{"compound": "Mg2S6TiZr", "space_group": "R3", "method": "GLLB-SC", "hole mass (harmonic mean over directions) [m_e]": 0.688}